Compound, Symmetry, System, Method, Remark, Result
Ru2Cl5Br, Amm2, -, PBEsol+DMFT, -, largest paramagnetic-state d-shell local moment at long times 0.356 μ_B; maximum short-time (τ = 0) d-shell moment 1.406 μ_B
rock salt nickel oxide, -, "Au replacing Ni, doped with 12.5% gold", PBEsol+DMFT, not the ground state, largest paramagnetic-state d-shell local moment at long times 1.901 μ_B; maximum short-time (τ = 0) d-shell moment 1.927 μ_B
Ni2CaO5, Cmcm, "Cu replacing Ni, doped with 25% copper", PBEsol+DMFT, not the ground state, largest paramagnetic-state d-shell local moment at long times 1.150 μ_B; maximum short-time (τ = 0) d-shell moment 1.543 μ_B
CrY3BeS7, P6_3, "P replacing S (site 2 of 3), 1-in-14 replacement", PBEsol+DMFT, not the ground state, largest paramagnetic-state d-shell local moment at long times 2.916 μ_B; maximum short-time (τ = 0) d-shell moment 3.206 μ_B
RuLaBa2O6, P-1, -, PBEsol+DMFT, not the ground state, largest paramagnetic-state d-shell local moment at long times 2.399 μ_B; maximum short-time (τ = 0) d-shell moment 2.712 μ_B
Fe3Sc2Si, P6_3/mmc, "As replacing Si, 1-in-6 replacement", PBEsol+DMFT, -, largest paramagnetic-state d-shell local moment at long times 1.182 μ_B; maximum short-time (τ = 0) d-shell moment 2.074 μ_B
chromium gallium carbide (Cr2GaC), R-3m, "(11-20)-oriented surface, slab thickness = 4.3 Å", PBEsol+DMFT, -, largest paramagnetic-state d-shell local moment at long times 1.387 μ_B; maximum short-time (τ = 0) d-shell moment 2.391 μ_B; quasiparticle mass enhancement 2.227
PtCo2Fe, -, "thin (100)-oriented layer, thickness ~7 Å, Ru replacing the outermost Fe atoms", PBEsol+DMFT, -, largest paramagnetic-state d-shell local moment at long times 2.277 μ_B; maximum short-time (τ = 0) d-shell moment 2.623 μ_B
AlCo2Mo, Fm-3m, -, PBEsol+DMFT, -, largest paramagnetic-state d-shell local moment at long times 0.674 μ_B; maximum short-time (τ = 0) d-shell moment 1.772 μ_B
Ga4Mo2Zr, I4/mmm, -, PBEsol+DMFT, -, largest paramagnetic-state d-shell local moment at long times 0.125 μ_B; maximum short-time (τ = 0) d-shell moment 1.747 μ_B; quasiparticle mass enhancement 1.098
CoPd3Ni4, I4/mmm, "(100) surface, 7.4 Å film", PBEsol+DMFT, -, largest paramagnetic-state d-shell local moment at long times 1.854 μ_B; maximum short-time (τ = 0) d-shell moment 1.953 μ_B
In2PtPdF12, C2/m, -, PBEsol+DMFT, -, largest paramagnetic-state d-shell local moment at long times 1.820 μ_B; maximum short-time (τ = 0) d-shell moment 1.865 μ_B
Al3CuCo2, P4/mmm, "(110)-oriented surface, slab thickness = 4.0 Å", PBEsol+DMFT, -, largest paramagnetic-state d-shell local moment at long times 0.588 μ_B; maximum short-time (τ = 0) d-shell moment 1.433 μ_B; quasiparticle mass enhancement 1.982
Ni5O8, R-3m, "S substituting for O (3-fold site), 1 in 16", PBEsol+DMFT, -, largest paramagnetic-state d-shell local moment at long times 1.841 μ_B; maximum short-time (τ = 0) d-shell moment 1.891 μ_B
trimanganese silicide (Mn3Si), Fm-3m, -, PBEsol+DMFT, -, largest paramagnetic-state d-shell local moment at long times 2.233 μ_B; maximum short-time (τ = 0) d-shell moment 2.705 μ_B
AgRu2Y4, -, "thin (0001)-oriented layer, thickness t ≈ 8 Å (ordered-cell indices), La substitution at the outermost Y sites", PBEsol+DMFT, -, largest paramagnetic-state d-shell local moment at long times 0.063 μ_B; maximum short-time (τ = 0) d-shell moment 1.469 μ_B; quasiparticle mass enhancement 1.034
Al2Mn2LaC, P4/mmm, "neutral La vacancy, supercell of 24 atoms", PBEsol+DMFT, -, largest paramagnetic-state d-shell local moment at long times 1.248 μ_B; maximum short-time (τ = 0) d-shell moment 2.282 μ_B
Heusler AlCo2Nb, Fm-3m, "neutral Al vacancy, supercell of 32 atoms", PBEsol+DMFT, -, largest paramagnetic-state d-shell local moment at long times 0.572 μ_B; maximum short-time (τ = 0) d-shell moment 1.715 μ_B
RhCaAsF, P4/nmm, -, PBEsol+DMFT, -, largest paramagnetic-state d-shell local moment at long times 0.108 μ_B; maximum short-time (τ = 0) d-shell moment 1.151 μ_B
Nb3Ca2O8, C2/m, "neutral Nb vacancy (site 2 of 2), supercell of 26 atoms", PBEsol+DMFT, -, largest paramagnetic-state d-shell local moment at long times 0.243 μ_B; maximum short-time (τ = 0) d-shell moment 1.409 μ_B
In2CrS4, Imma, -, PBEsol+DMFT, -, largest paramagnetic-state d-shell local moment at long times 3.485 μ_B; maximum short-time (τ = 0) d-shell moment 3.677 μ_B
CoRu2, P-3m1, -, PBEsol+DMFT, -, largest paramagnetic-state d-shell local moment at long times 0.482 μ_B; maximum short-time (τ = 0) d-shell moment 1.579 μ_B; quasiparticle mass enhancement 1.494
MgPt2Ni, P4/mmm, -, PBEsol+DMFT, -, largest paramagnetic-state d-shell local moment at long times 0.421 μ_B; maximum short-time (τ = 0) d-shell moment 1.033 μ_B
Mo3Cr, P4/mmm, "(110) surface, 6.5 Å film", PBEsol+DMFT, -, largest paramagnetic-state d-shell local moment at long times 0.590 μ_B; maximum short-time (τ = 0) d-shell moment 2.177 μ_B; quasiparticle mass enhancement 1.258
Pt8Fe, -, "thin (100)-oriented layer, ≈8-Å-thick layer, film plane {110} in the underlying cubic frame", PBEsol+DMFT, -, largest paramagnetic-state d-shell local moment at long times 2.936 μ_B; maximum short-time (τ = 0) d-shell moment 3.074 μ_B
tavorite-type HFeSO5, -, "neutral S vacancy, supercell of 32 atoms", PBEsol+DMFT, not the ground state, largest paramagnetic-state d-shell local moment at long times 4.757 μ_B; maximum short-time (τ = 0) d-shell moment 4.779 μ_B
Ni2PdFe2Mn, P4/mmm, "(110)-oriented surface, slab thickness = 3.7 Å", PBEsol+DMFT, -, largest paramagnetic-state d-shell local moment at long times 3.970 μ_B; maximum short-time (τ = 0) d-shell moment 4.046 μ_B
inverse Heusler GaCoMn2, -, -, PBEsol+DMFT, -, largest paramagnetic-state d-shell local moment at long times 2.590 μ_B; maximum short-time (τ = 0) d-shell moment 2.985 μ_B
Fe5Si3, I4/mcm, -, PBEsol+DMFT, -, largest paramagnetic-state d-shell local moment at long times 0.978 μ_B; maximum short-time (τ = 0) d-shell moment 1.927 μ_B
Fe7Al4Ge6, Im-3m, "Sn substituting for Al, 1 in 8", PBEsol+DMFT, -, largest paramagnetic-state d-shell local moment at long times 1.081 μ_B; maximum short-time (τ = 0) d-shell moment 1.918 μ_B
palladium (Pd), -, -, PBEsol+DMFT, -, largest paramagnetic-state d-shell local moment at long times 0.132 μ_B; maximum short-time (τ = 0) d-shell moment 0.735 μ_B
NiRh3, Pm-3m, "(111)-oriented surface, slab thickness = 6.4 Å", PBEsol+DMFT, -, largest paramagnetic-state d-shell local moment at long times 0.505 μ_B; maximum short-time (τ = 0) d-shell moment 1.311 μ_B; quasiparticle mass enhancement 1.723